Simulation summary

| Formula | Symmetry | Functional | Largest spin moment on one atom [μB] |
|---|---|---|---|
| Cr4 Fe1 Zr9 | #194 | DFT-PBE | 0.880 |